Ba<sub>2</sub>YTaO<sub>6</sub> (001) in I4/m, #87 was studied in r²SCAN, where its surface energy equals 1.14 J/m². The (10-1) surface of Ta3Ni7 in P-1 (no spin) was studied in r2SCAN+rVV10, where its surface energy equals 2.95 J/m².